According to HSE, Al3KSi2F18 (P-3m1, no. 164) has a calculated lowest direct bandgap of 9.42 eV.
At the r²SCAN level, Be2Zn2Se3S (C2, no. 5) shows an average volume per atom of 19 Å³ per atom.
According to r²SCAN, YPbO2 (R-3m, no. 166) has an average volume per atom of 18 Å³ per atom.
At the r2SCAN+rVV10 level, BeKAs (P63/mmc, no. 194) shows an average volume per atom of 22 Å³ per atom.
According to r²SCAN, Nd2Al2B9 (I4/mmm) has a crystal density of 4.68 g/cm3, a formation energy ΔE_cp relative to the most competing phases of 40 meV per atom and a density of states at the Fermi energy of 0.16 per eV per atom.
According to r²SCAN, the (11-1) surface of Cs2SnTeSe2 (C2/m) has a surface energy σ of 0.1 J m-2.
At the r²SCAN level, TaTlO3 (R3m, no. 160) shows a net spin moment of 0.0 μB/atom.
According to r²SCAN, the (001) surface of Cd3SiO5 (P4/nmm) has a surface energy σ of 1.2 J m-2.